Computed values

r2SCAN+U with independent particles and r2SCAN+U's gap, at long wavelengths gives LiMnTiO4 in Imma a long-wavelength birefringence in the independent-particle approximation of 0.278 and a n(0) (IPA) of 2.30.